* InGaZnO₄ quenched into the amorphous state at 3 K ps⁻¹, O atom (bonded to 1 In and 3 Zn; 3.03 Å from the defect) at an O vacancy holding one H (charge -1; as H on metal; the missing O was bonded to 2 In and 1 Zn; nearest metals Zn at 1.4 Å, Ga at 1.5 Å, In at 2.4 Å, Zn at 2.9 Å and Zn at 3.5 Å): r2SCAN (remark: such values missed their lab check; a learned potential made the glass; metals trap two of the electrons, and in HSE06 such forms are almost never as stable as charge +1) nuclear quadrupole coupling constant C_Q of ¹⁷O -2.49 MHz, electric-field-gradient (EFG) asymmetry η 0.42